Simulation summary

Within DFT-r2SCAN, Fe3SnGe in R-3m, no. 166 is found to have a states at Fermi level with spin-orbit coupling of 0.62 per eV per atom.
La2AgAu in P2_1/m, no. 11 was studied in DFT-r2SCAN, where its states at Fermi level with spin-orbit coupling equals 0.67 per eV per atom.
Within DFT-r2SCAN, LaTa4O12 in Im-3m is found to have a states at Fermi level with spin-orbit coupling of 0.20 per eV per atom and a cohesive energy with spin-orbit coupling of 7.07 eV/atom.
Within DFT-r2SCAN, SrAuGa2Ge in Imm2, no. 44 is found to have a states at Fermi level with spin-orbit coupling of 0.32 per eV per atom.
Within DFT-r2SCAN, Hf3Ni in Pm-3n, no. 223 is found to have a states at Fermi level with spin-orbit coupling of 1.26 per eV per atom and a cohesive energy with spin-orbit coupling of 5.66 eV/atom.
Within DFT-r2SCAN, Ti4FeIr5 in P4/mmm is found to have a states at Fermi level with spin-orbit coupling of 0.78 per eV per atom and a cohesive energy with spin-orbit coupling of 6.26 eV/atom.
Sc4Bi2N in I4/mmm, no. 139 was studied in DFT-r2SCAN, where its states at Fermi level with spin-orbit coupling equals 0.62 per eV per atom.
La2MnPt7P3 in I-4m2, no. 119 was studied in DFT-r2SCAN, where its states at Fermi level with spin-orbit coupling equals 0.41 per eV per atom and its cohesive energy with spin-orbit coupling equals 5.45 eV/atom.
Within DFT-r2SCAN, ScHf2Al3 in Imma, no. 74 is found to have a states at Fermi level with spin-orbit coupling of 0.69 per eV per atom and a cohesive energy with spin-orbit coupling of 4.88 eV/atom.
Pb3Sn4S8 in C2/m, no. 12 was studied in r²SCAN+rVV10, where its states at Fermi level with spin-orbit coupling equals 0.02 per eV per atom.
Within DFT-r2SCAN, MgIr2Ga3 in Cmmm, no. 65 is found to have a states at Fermi level with spin-orbit coupling of 0.27 per eV per atom.
MnIr2Al8 in Immm, no. 71 was studied in DFT-r2SCAN, where its states at Fermi level with spin-orbit coupling equals 0.15 per eV per atom and its cohesive energy with spin-orbit coupling equals 4.64 eV/atom.
CsCe2Te6 in Amm2, no. 38 was studied in r²SCAN+rVV10, where its states at Fermi level with spin-orbit coupling equals 0.71 per eV per atom.
NbPd2Au6 in C2/m was studied in DFT-r2SCAN, where its states at Fermi level with spin-orbit coupling equals 0.61 per eV per atom.
Co2TaGa in Fm-3m, no. 225 was studied in DFT-r2SCAN, where its states at Fermi level with spin-orbit coupling equals 0.19 per eV per atom.
Hf2MnCoIr2Al2 in P-4m2, no. 115 was studied in DFT-r2SCAN, where its states at Fermi level with spin-orbit coupling equals 0.31 per eV per atom and its cohesive energy with spin-orbit coupling equals 5.78 eV/atom.
Within DFT-r2SCAN, V12CoSn3 in Pmmm, no. 47 is found to have a states at Fermi level with spin-orbit coupling of 1.02 per eV per atom.
Within DFT-r2SCAN, Cu2Au in I4/mmm, no. 139 is found to have a states at Fermi level with spin-orbit coupling of 0.29 per eV per atom.
Within DFT-r2SCAN, Y5Pd4Pt in P4/mmm, no. 123 is found to have a states at Fermi level with spin-orbit coupling of 0.53 per eV per atom.
Within r²SCAN+rVV10, ZrPTe in P4/nmm is found to have a states at Fermi level with spin-orbit coupling of 0.23 per eV per atom.
Within DFT-r2SCAN, TiTaNi in Fmmm is found to have a states at Fermi level with spin-orbit coupling of 0.99 per eV per atom and a cohesive energy with spin-orbit coupling of 5.84 eV/atom.
Hf6AuSb2 in P-62m was studied in DFT-r2SCAN, where its states at Fermi level with spin-orbit coupling equals 0.54 per eV per atom.
Within DFT-r2SCAN, Pd8Ga2Sn in Immm, no. 71 is found to have a states at Fermi level with spin-orbit coupling of 0.32 per eV per atom.
Within DFT-r2SCAN, MgPt2O6 in P-31m is found to have a states at Fermi level with spin-orbit coupling of 0.38 per eV per atom and a cohesive energy with spin-orbit coupling of 4.26 eV/atom.